{"compound": "β-Si₃N₄", "space_group": "P6₃/m", "system": "Hᵢ-B_Si pair, charge -1, spin 1/2, about C1 symmetry, nucleus: N with 3 Si at 1.73 to 1.74 Å, 2.5 Å from the atom with the most spin", "method": "HSE06", "remark": "this charge is never the stable one", "¹⁴N HFC principal value Aii (lowest in magnitude) [MHz]": 1.89, "¹⁴N principal hyperfine coupling constant (middle by magnitude) [MHz]": 1.91, "largest-magnitude principal component of the nitrogen-14 hyperfine interaction [MHz]": 8.54, "core polarisation term of the ¹⁴N isotropic HFCC [MHz]": -1.97}